compound, symmetry, case, theory, remark, ΔE_sub [eV]
Sc2Ge, #129, "Bi replacing Ge, 1 in 8", SOGGA, -, 0.3
K2Na2ThO4, C2/m, "Ba substituting for K, 1 in 6", SevenNet-l3i5+D3(BJ) (machine-learned potential), -, -1.4
ordered Ta0.5Nb0.5As0.5P0.5, #9, "Ge replacing As (site 1 of 2), 1 in 8", DFT (r2SCAN), -, 1.1
LaSc3Zn4, P4/mmm, "Mg substituting for Sc (site 2 of 3), 1 in 12", r2SCAN+D3(BJ), -, 0.3
2H-SnS2, #164, "Ta replacing Sn, 1 in 9", r2SCAN+rVV10, doubtful: it includes the strain energy of another functional's geometry, -1.2
GeBi2Te4, #166, "Si replacing Bi, 1 in 8", DFT (LDA), doubtful: it includes the strain energy of another functional's geometry, 0.8
BeAg2SiS4, I-4, "Ge substituting for Si, 1 in 5", hybrid DFT (HSE06), doubtful: it includes the strain energy of another functional's geometry, 1.0
Ca2Ni3As4, #99, "Pb replacing As (5-fold site), 1 in 16", hybrid DFT (HSE06), doubtful: it includes the strain energy of another functional's geometry, 1.1
FeVO4, I-4m2, "W substituting for V, 1 in 4", DFT (PBEsol), -, 0.8
ZnCN2, I-42d, "Ga substituting for Zn, 1 in 12", PET-OMat-S+D3(BJ) (machine-learned potential), -, 0.0
NiAs-type AlAs, -, "Be replacing Al, 1 in 18", SCAN+rVV10, doubtful: it includes the strain energy of another functional's geometry, 1.2
Ga3AlSiO8, #8, "Cl replacing O (site 2 of 8), 1 in 16", AM05, doubtful: it includes the strain energy of another functional's geometry, 5.3
Nb3Rh, Pm-3n, "Co substituting for Rh, 1 in 8", DFT (r2SCAN), -, 1.3
RuIr3, #194, "Cr replacing Ru, 1 in 6", hybrid DFT (HSE06), doubtful: it includes the strain energy of another functional's geometry, 0.2
Mg2Ti3AlS8, #166, "Ag replacing Mg, 1 in 4", DFT (r2SCAN), -, 2.1
MgLa2CBi, P4/mmm, "Sn substituting for Mg, 1 in 6", r2SCAN+SOC, doubtful: it includes the strain energy of another functional's geometry, 0.5
Mg2Y, I41/amd, "Lu substituting for Y, 1 in 8", DFT (PBEsol), -, 0.2
Zn2In2S5, #160, "Cd replacing Zn (site 1 of 2), 1 in 8", HSE06+D3(BJ), -, 0.4
C, Fd-3m, "P substituting for C, 1 in 32", PBEsol+D3(BJ), -, 5.9
Hf6PtSn, #200, "Cu replacing Pt, 1 in 4", PET-MAD-S 1.6 (machine-learned potential), -, 2.5
stannite Cu2ZnSiTe4, -, "Zr replacing Zn, 1 in 5", DFT (LDA), doubtful: it includes the strain energy of another functional's geometry, 0.6
K2Mg2AsBi, #99, "Cu replacing Mg, 1 in 8", DFT (PBEsol), -, 1.7
MgTiRh4Zn2, #123, "Ga replacing Zn (site 1 of 2), 1 in 8", WC, doubtful: it includes the strain energy of another functional's geometry, -0.9
ordered Si0.5Ge0.25Sn0.25, #24, "Pb replacing Si (next to 2 Ge and 2 Si), 1 in 16", DFT (PBEsol), -, 0.7
MgSc2SnO6, #146, "Zn replacing Mg, 1 in 4", DFT (r2SCAN), -, 2.9
NbMo11Al4, Amm2, "Ga substituting for Al (next to 11 Mo and 1 Nb), 1 in 8", DFT (r2SCAN), -, 0.2
Pb3SnS4, Pm, "Bi substituting for Sn, 1 in 4", SCAN+rVV10, doubtful: it includes the strain energy of another functional's geometry, 0.9
B11 TiAu, P4/nmm, "Y substituting for Ti, 1 in 16", DFT (PBEsol), -, 0.6
D024 ZrPt3, -, "Ta replacing Zr (site 2 of 2), 1 in 8", PET-OMat-S (machine-learned potential), -, 1.6
La7In, #225, "Ga replacing In, 1 in 4", hybrid DFT (HSE06), -, 0.4
LaYO3, #187, "Cl replacing O, 1 in 18", SevenNet-l3i5 (machine-learned potential), -, 2.3
Hf2ZrS3Se3, R3, "V substituting for Zr, 1 in 4", MACE-MPA-0 (machine-learned potential), doubtful: it includes the strain energy of another functional's geometry, 2.4